At the HSE06 at r2SCAN's lattice level, N(O)-H(i) in ferroelectric orthorhombic HfO2 (charge 0, at a 3-fold site of O, C1 symmetry, local vibrational mode: the 3rd highest of 3, a bend or wag of H across its bond to N) (remark: may lie within the host's longitudinal optical band) shows a harmonic wavenumber of 838 cm-1.
At the r2SCAN+rVV10 level, the band of the umbrella of SiH3 bonded to C (mixed with the antisymmetric deformation of SiH3 bonded to C; one mode per cell) at the reacting site after the step SiH4(g) → SiH3* + H* (at the two atoms of one dimer (bare Si and bare C)) on clean Si(001)-2×1 (2.4 nm² cell) (remark: the structure has an imaginary mode, so may not be a minimum; the product may have lower forms) shows a harmonic wavenumber of 946 cm-1 and a harmonic wavenumber with D in place of H of 690 cm-1.
At the r²SCAN level, Mg(Si)-C(i) in 4H-SiC (4H polytype, charge -2, Cs symmetry, local vibrational mode: the highest of 3, mainly a stretch of C-C) shows a harmonic wavenumber of 1620 cm-1, a harmonic wavenumber (¹³C in place of ¹²C at the defect's C) of 1589 cm-1 and a harmonic wavenumber (¹³C in place of ¹²C at a C 1.33 Å from the defect's C) of 1589 cm-1.
At the r2SCAN+rVV10 level, the band of the wag of NH2 bonded to Al and Hf (mixed with the twist of NH2 bonded to Al and Hf; one mode per cell) at the reacting site after the step N-H* + Hf(NMe2)4 → N-Hf(NMe2)3* + HNMe2 on (10-10) surface of AlN with one NH2 group bonded to each outermost aluminum and one hydrogen atom to each outermost nitrogen (0.9 nm² cell) (remark: noisy force constants; the product may have lower forms) shows a harmonic wavenumber of 843 cm-1 and a harmonic wavenumber with D in place of H of 622 cm-1.
According to rev-vdW-DF2, the band of the skeletal bend at CH bonded to two C and Hf (mixed with the skeletal bend at Hf bonded to five C, two N and O; bend of CH bonded to two C and Hf; the higher in wavenumber of 2 such; 2 modes per cell) at the reacting site before the step O-H* + O-Hf(C5H5)(NMe2)2* → (O)2Hf(C5H5)(NMe2)* + HNMe2 (earlier: HfCp(NMe2)3 binds at O-H and loses NMe2 as HNMe2) on amorphous SiO2 with 4.1 OH per nm² (1.5 nm² cell) (remark: such values missed their lab check in r2SCAN+rVV10; one small patch, and a learned potential made the glass) has a harmonic wavenumber (intensity-weighted mean) of 836 cm-1.
According to RPBE, N(Se)-Nb(W) in 2H-WSe2 in P6_3/mmc, hexagonal (2H polytype, at the measured lattice, charge 0, Cs symmetry, local vibrational mode: the highest of 3) has a harmonic wavenumber of 593 cm-1.
At the PBEsol at r2SCAN's lattice level, F(N)-F(N) in Ga1 N1 (charge +2, C1 symmetry, local vibrational mode: the highest of 2, in a phonon gap) (remark: its lab check passed, but had no case like this) shows a harmonic wavenumber of 363 cm-1.
According to r²SCAN, V(N)-H(i) in β-Si3N4 (charge -3, Cs symmetry, local vibrational mode: the 2nd highest of 2, a bend or wag of H across its bond to Si, in a phonon gap) (remark: its lab check passed, but had no case like this) has a harmonic wavenumber of 790 cm-1 and a harmonic wavenumber (¹⁵N in place of ¹⁴N at a nearby N) of 785 cm-1.